titanium niobate (TiNb2O7) (Cm) by r2SCAN + SOC (remark: The holes are so heavy that they may hop rather than move in bands, which the calculation assumes) → Seebeck coefficient S of the undoped material at 900 K -800 uV/K
Mo2SeS3 (P3m1) by r2SCAN + SOC (remark: The undoped crystal's own electrons and holes change the coefficient by 10 μV/K or more up to 10¹⁹ per cm³ at 900 K, and the second set's often at heavier doping and lower temperature too. Those values hang on the gap, and on giving electrons and holes the same relaxation time. r2SCAN usually makes a gap too narrow. HSE06 gives these bands a gap of 1.16 eV) → thermopower S (undoped, c direction, 900 K) -2 uV/K
InTeS (P21/c) by HSE06 + SOC → Seebeck coefficient S of the undoped material at 600 K -37 uV/K, Seebeck coefficient S of the undoped material at 900 K -19 uV/K
ZrGeTe4 (Cmc21) by r2SCAN + SOC (remark: The undoped crystal's own electrons and holes change the coefficient by 10 μV/K or more up to 10¹⁹ per cm³ at 600 K and up to 10¹⁹ at 900 K, and the second set's often at heavier doping and lower temperature too. Those values, of which some even have their sign reversed, hang on the gap, and on giving electrons and holes the same relaxation time. r2SCAN usually makes a gap too narrow. HSE06 gives these bands a gap of 0.62 eV) → thermopower S (undoped, c direction, 900 K) 19 uV/K
Ba2AgSi3 (Fddd) by r2SCAN + SOC (remark: The undoped crystal's own electrons and holes change the coefficient by 10 μV/K or more up to 10¹⁹ per cm³ at 300 K, up to 10²⁰ at 600 K and up to 10²¹ at 900 K, and the second set's often at heavier doping and lower temperature too. Those values, of which some even have their sign reversed, hang on the gap, and on giving electrons and holes the same relaxation time. r2SCAN usually makes a gap too narrow) → undoped a-axis Seebeck coefficient at room temperature -20 uV/K
Bi3InSe6 (R3m) by HSE06 + SOC → thermopower S (undoped, c direction, 600 K) 154 uV/K, thermopower S (undoped, c direction, 900 K) 175 uV/K
Li2SnS3 (C2/c) by r2SCAN + SOC → intrinsic Seebeck coefficient along the direction of highest electrical conductivity at 900 K -430 uV/K, Seebeck coefficient α without doping (third most conductive axis, T = 900 K) 392 uV/K
BaYCuTe2S (Cmcm) by r2SCAN + SOC (remark: The undoped crystal's own electrons and holes change the coefficient by 10 μV/K or more up to 10¹⁹ per cm³ at 900 K, and the second set's often at heavier doping and lower temperature too. Those values hang on the gap, and on giving electrons and holes the same relaxation time. r2SCAN usually makes a gap too narrow. HSE06 gives these bands a gap of 1.06 eV) → thermopower S (undoped, c direction, 300 K) -386 uV/K
Ta3Ru5B2 (P4/mbm) by r2SCAN + SOC (remark: The undoped crystal's own electrons and holes change the coefficient by 10 μV/K or more up to 10²¹ per cm³ at 300 K, up to 10²¹ at 600 K and up to 10²¹ at 900 K, and the second set's often at heavier doping and lower temperature too. Those values, of which some even have their sign reversed, hang on the overlap, and on giving electrons and holes the same relaxation time. r2SCAN can close a real gap. HSE06 gives these bands no gap) → Seebeck coefficient S of the undoped material at 900 K -8 uV/K
SrTa2N4 (Cmcm) by r2SCAN + SOC (remark: The undoped crystal's own electrons and holes change the coefficient by 10 μV/K or more up to 10¹⁸ per cm³ at 600 K and up to 10¹⁹ at 900 K, and the second set's often at heavier doping and lower temperature too. Those values, of which some even have their sign reversed, hang on the gap, and on giving electrons and holes the same relaxation time. r2SCAN usually makes a gap too narrow. HSE06 gives these bands a gap of 1.15 eV) → thermopower S (undoped, c direction, 900 K) 35 uV/K
La2AuP2O (C2/m) by HSE06 + SOC → Seebeck coefficient α without doping (third most conductive axis, T = 300 K) -225 uV/K
K2CuVS4 (Fddd) by r2SCAN + SOC (remark: The undoped crystal's own electrons and holes change the coefficient by 10 μV/K or more up to 10¹⁸ per cm³ at 900 K, and the second set's often at heavier doping and lower temperature too. Those values hang on the gap, and on giving electrons and holes the same relaxation time. r2SCAN usually makes a gap too narrow. HSE06 gives these bands a gap of 2.29 eV) → undoped a-axis Seebeck coefficient at 600 K 556 uV/K, thermoelectric power of the undoped crystal parallel to the b axis at 600 K -293 uV/K
Ag3SnP7 (P21/m) by r2SCAN + SOC (remark: The undoped crystal's own electrons and holes change the coefficient by 10 μV/K or more up to 10¹⁸ per cm³ at 600 K and up to 10¹⁹ at 900 K, and the second set's often at heavier doping and lower temperature too. Those values hang on the gap, and on giving electrons and holes the same relaxation time. r2SCAN usually makes a gap too narrow. HSE06 gives these bands a gap of 1.09 eV) → intrinsic Seebeck coefficient along the direction of highest electrical conductivity at room temperature 182 uV/K, undoped Seebeck coefficient along the second-best conducting direction at room temperature -921 uV/K
Bi3AsS6 (P21/m) by r2SCAN + SOC (remark: The undoped crystal's own electrons and holes change the coefficient by 10 μV/K or more up to 10¹⁸ per cm³ at 600 K and up to 10²⁰ at 900 K, and the second set's often at heavier doping and lower temperature too. Those values, of which some even have their sign reversed, hang on the gap, and on giving electrons and holes the same relaxation time. r2SCAN usually makes a gap too narrow. HSE06 gives these bands a gap of 0.95 eV) → Seebeck coefficient α without doping (third most conductive axis, T = 300 K) -20 uV/K
aluminium monoxycarbide (Al2CO) (R-3m) by r2SCAN + SOC (remark: The undoped crystal's own electrons and holes change the coefficient by 10 μV/K or more up to 10¹⁸ per cm³ at 900 K, and the second set's often at heavier doping and lower temperature too. Those values hang on the gap, and on giving electrons and holes the same relaxation time. r2SCAN usually makes a gap too narrow. HSE06 gives these bands a gap of 1.76 eV) → Seebeck coefficient S of the undoped material at 600 K -519 uV/K
SnSiSe4 (P-42c) by HSE06 + SOC → undoped a-axis Seebeck coefficient at 600 K -890 uV/K, thermopower S (undoped, c direction, 600 K) -821 uV/K
Ba2Ca2As2O (I4/mmm) by r2SCAN + SOC (remark: The undoped crystal's own electrons and holes change the coefficient by 10 μV/K or more up to 10¹⁸ per cm³ at 900 K, and the second set's often at heavier doping and lower temperature too. Those values hang on the gap, and on giving electrons and holes the same relaxation time. r2SCAN usually makes a gap too narrow. HSE06 gives these bands a gap of 0.97 eV) → undoped a-axis Seebeck coefficient at room temperature -119 uV/K, thermopower S (undoped, c direction, 300 K) -242 uV/K
hafnium silicon selenide (HfSiSe) (P4/nmm) by HSE06 + SOC → Seebeck coefficient S of the undoped material at 600 K -4 uV/K, Seebeck coefficient S of the undoped material at 900 K -2 uV/K
Ag2SiS3 (P21/c) by r2SCAN + SOC → intrinsic Seebeck coefficient along the direction of highest electrical conductivity at 900 K -907 uV/K, undoped Seebeck coefficient along the second-best conducting direction at 900 K -907 uV/K, Seebeck coefficient α without doping (third most conductive axis, T = 900 K) -886 uV/K
loellingite iron diarsenide by HSE06 + SOC → undoped a-axis Seebeck coefficient at 600 K 290 uV/K, undoped a-axis Seebeck coefficient at 900 K 115 uV/K, thermoelectric power of the undoped crystal parallel to the b axis at 600 K 1008 uV/K, thermopower S (undoped, c direction, 600 K) -132 uV/K, thermopower S (undoped, c direction, 900 K) -114 uV/K
Ba2SnSbP (P21/m) by HSE06 + SOC → undoped Seebeck coefficient along the second-best conducting direction at room temperature -64 uV/K
Ba2Mg2P3 (C2/m) by HSE06 + SOC → undoped Seebeck coefficient along the second-best conducting direction at 900 K 7 uV/K
BaP10 (Cmc21) by r2SCAN + SOC → undoped a-axis Seebeck coefficient at 900 K -16 uV/K, thermopower S (undoped, c direction, 900 K) -55 uV/K
antimony(III) sulfide (Sb2S3) (C2/m) by r2SCAN + SOC (remark: The undoped crystal's own electrons and holes change the coefficient by 10 μV/K or more up to 10¹⁸ per cm³ at 900 K, and the second set's often at heavier doping and lower temperature too. Those values hang on the gap, and on giving electrons and holes the same relaxation time. r2SCAN usually makes a gap too narrow. HSE06 gives these bands a gap of 1.69 eV) → Seebeck coefficient S of the undoped material at 600 K -569 uV/K
AgMnO4 (P21/c) by HSE06 + SOC → Seebeck coefficient S of the undoped material at 600 K 271 uV/K
hafnium trisulphide (HfS3) (Cmcm) by r2SCAN + SOC (remark: The undoped crystal's own electrons and holes change the coefficient by 10 μV/K or more up to 10¹⁸ per cm³ at 900 K, and the second set's often at heavier doping and lower temperature too. Those values hang on the gap, and on giving electrons and holes the same relaxation time. r2SCAN usually makes a gap too narrow. HSE06 gives these bands a gap of 1.79 eV) → undoped a-axis Seebeck coefficient at 600 K -451 uV/K, thermoelectric power of the undoped crystal parallel to the b axis at 600 K 96 uV/K
beta-dipotassium ditelluride by HSE06 + SOC → Seebeck coefficient S of the undoped material at 900 K -264 uV/K
InSb2S4Cl (C2/m) by r2SCAN + SOC → undoped Seebeck coefficient along the second-best conducting direction at 900 K -28 uV/K
SrAgTeF (P4/nmm) by HSE06 + SOC → undoped a-axis Seebeck coefficient at 900 K -319 uV/K, thermopower S (undoped, c direction, 900 K) -1218 uV/K
Nd2Ti2O5S2 (I4/mmm) by HSE → Seebeck coefficient S of the undoped material at 900 K 47 uV/K
Sr5P3F (P63/mcm) by HSE06 + SOC → undoped a-axis Seebeck coefficient at 900 K 518 uV/K, thermopower S (undoped, c direction, 900 K) 473 uV/K
Ta3AlC2 MAX phase by HSE06 + SOC → thermopower S (undoped, c direction, 300 K) 9 uV/K, thermopower S (undoped, c direction, 600 K) 9 uV/K, thermopower S (undoped, c direction, 900 K) 3 uV/K